DFT results

1. D88 Ti₅Si₃, Hf atom occupying a Ti lattice site (Hf_Ti) (8-fold site), site fraction 1/30: DFT (r2SCAN) lattice constant a 7.461 Å, lattice constant c 5.135 Å, mean distance from the doped site to its 8 nearest neighbours 2.669 Å, change in volume per atom 0.908 %
2. monoclinic Ca2 Ga1 Mn1 O5 (Cm, #8), P atom occupying an O lattice site (P_O) (next to 1 Ga), site fraction 1/20: DFT (r2SCAN) lattice constant a 7.738 Å, lattice constant b 15.04 Å, lattice constant c 5.357 Å, mean distance from the doped site to its nearest neighbour 2.185 Å, change in volume per atom 2.631 %
3. monoclinic Ca6 Ga1 Zn5 (C2/m, #12), Al atom occupying a Zn lattice site (Al_Zn) (site 2 of 3), site fraction 1/15: DFT (r2SCAN) lattice constant a 5.133 Å, lattice constant b 15.42 Å, lattice constant c 7.401 Å, mean distance from the doped site to its 8 nearest neighbours 3.201 Å, change in volume per atom 0.281 %
4. Zr3Ti2N5 (I4/mmm): DFT (r2SCAN) lattice constant a 3.164 Å, lattice constant c 22.32 Å, density 6.531 g/cm³, mean distance to the nearest neighbour 2.191 Å, shortest distance between two atoms 2.174 Å
5. trigonal Ni1 Pt1 Y1 (P31m, #157), Co atom occupying a Ni lattice site (Co_Ni) (next to 6 Pt and 3 Y), site fraction 1/9: DFT-PBEsol lattice constant a 6.764 Å, lattice constant c 3.867 Å, mean distance from the doped site to its 9 nearest neighbours 2.590 Å, change in volume per atom -0.032 %
6. Ta2Mo9 (P-1), Hf substituting for Ta, 1 in 6: DFT (r2SCAN) lattice constant a 3.178 Å, lattice constant b 7.109 Å, lattice constant c 8.264 Å, mean distance from the doped site to its 8 nearest neighbours 2.809 Å, change in volume per atom 0.474 %
7. Ga5P3Sb2 (Imm2), Ge substituting for P (site 1 of 2), 1 in 9: DFT (r2SCAN) lattice constant a 4.013 Å, lattice constant b 20.38 Å, lattice constant c 5.751 Å, mean distance from the doped site to its 4 nearest neighbours 2.419 Å, change in volume per atom 0.662 %
8. monoclinic ordered Hf₁.₅Zr₀.₅N (C2/m, #12), O atom occupying a N lattice site (O_N) (next to 4 Hf and 2 Zr), site fraction 1/12: DFT (r2SCAN) lattice constant a 11.80 Å, lattice constant b 3.241 Å, lattice constant c 11.22 Å, mean distance from the doped site to its 6 nearest neighbours 2.304 Å, change in volume per atom -0.162 %
9. monoclinic ordered GeS₁.₅Se₀.₅ (Cm, #8), P atom occupying a S lattice site (P_S) (site 2 of 3), P doping level: 8.33%: r2SCAN+D3(BJ) lattice constant a 10.72 Å, lattice constant b 5.931 Å, lattice constant c 5.871 Å, mean distance from the doped site to its 2 nearest neighbours 2.325 Å, change in volume per atom -0.940 %
10. trigonal Cd1 Hg1 Te3 Zn1 (P3m1, #156), Ga atom occupying a Zn lattice site (Ga_Zn) (site 2 of 2), site fraction 1/8: DFT (r2SCAN) lattice constant a 4.554 Å, lattice constant c 22.27 Å, mean distance from the doped site to its 4 nearest neighbours 2.788 Å, change in volume per atom 0.859 %
11. cubic ordered In₀.₇₅Ga₀.₂₅ (Pm3̄m, #221): DFT (r2SCAN) lattice constant a 4.591 Å, density 7.105 g/cm³, mean distance to the nearest neighbour 3.247 Å, mean distance from In to its 12 nearest neighbours 3.247 Å
12. monoclinic Al2 Ir2 Ni1 Zn1 Zr3 (Cm, #8), Ti atom occupying a Zr lattice site (Ti_Zr) (site 1 of 2), site fraction 1/9: DFT (r2SCAN) lattice constant a 7.162 Å, lattice constant b 12.19 Å, lattice constant c 3.398 Å, mean distance from the doped site to its 11 nearest neighbours 2.859 Å, change in volume per atom -1.288 %
13. CaY8 (I4/mmm): DFT (r2SCAN) lattice constant a 10.90 Å, lattice constant c 5.153 Å, density 4.075 g/cm³, mean distance to the nearest neighbour 3.536 Å, shortest distance between two atoms 3.515 Å
14. hexagonal As1 Mo1 Ni1 (P6̄2m, #189): DFT (r2SCAN) lattice constant a 5.980 Å, lattice constant c 3.882 Å
15. tetragonal Ga1 Si1 Te4 (I4̄, #82), Ge atom occupying a Ga lattice site (Ge_Ga), site fraction 1/8: DFT (r2SCAN) lattice constant a 6.070 Å, lattice constant c 10.70 Å, mean distance from the doped site to its 4 nearest neighbours 2.615 Å, change in volume per atom 0.843 %
16. Sr6AgMg (Fmmm): DFT (r2SCAN) lattice constant a 8.218 Å, lattice constant b 8.217 Å, lattice constant c 21.05 Å, density 3.075 g/cm³, mean distance to the nearest neighbour 3.658 Å, mean distance from Mg to its 8 nearest neighbours 3.508 Å
17. SrCaCu2P2 (P-3m1): DFT (r2SCAN) lattice constant a 4.058 Å, lattice constant c 8.191 Å, density 4.502 g/cm³, mean distance to the nearest neighbour 2.597 Å, mean distance from Ca to its 12 nearest neighbours 3.043 Å
18. rhombohedral Al1 Ga1 S3 (R32, #155), Sb atom occupying a S lattice site (Sb_S) (site 1 of 2), site fraction 1/24: hybrid DFT (HSE06) lattice constant a 6.171 Å, lattice constant c 16.50 Å, mean distance from the doped site to its 4 nearest neighbours 2.669 Å, change in volume per atom 2.758 %
19. monoclinic As1 Mg16 O4 S11 (Cm, #8): hybrid DFT (HSE06) lattice constant a 12.30 Å, lattice constant b 15.40 Å, lattice constant c 9.014 Å
20. tetragonal B1 Mg3 N3 (P4/mmm, #123): hybrid DFT (HSE06) lattice constant a 3.076 Å, lattice constant c 7.859 Å, density 2.808 g/cm³, mean distance to the nearest neighbour 1.747 Å, shortest distance between two atoms 1.338 Å; vs experimental value: B1 Mg3 N3 (hexagonal, Mg3BN3(I), low-pressure phase, P63/mmc): density = 2.4 g/cm³ (calculated from lattice parameters)
21. tetragonal Ag1 La8 Rh5 (I4̄, #82), Cu atom occupying a Rh lattice site (Cu_Rh) (site 2 of 2), site fraction 1/10: DFT (r2SCAN) lattice constant a 9.187 Å, lattice constant c 8.908 Å, mean distance from the doped site to its 4 nearest neighbours 2.965 Å, change in volume per atom 0.531 %
22. CuAu-ordered CuInS₂ (P4̄m2, #115), Ge atom occupying a Cu lattice site (Ge_Cu), site fraction 1/8: DFT (r2SCAN) lattice constant a 3.995 Å, lattice constant c 5.524 Å, mean distance from the doped site to its 4 nearest neighbours 2.622 Å, change in volume per atom 3.889 %
23. monoclinic Al2 B3 N6 Sc1 (Cm, #8): DFT-PBEsol lattice constant a 11.03 Å, lattice constant b 2.862 Å, lattice constant c 6.646 Å, β of the conventional cell 104.9 °
24. tetragonal Co2 Fe3 Mn3 Ni4 (P4mm, #99): DFT-PBEsol lattice constant a 2.438 Å, lattice constant c 21.15 Å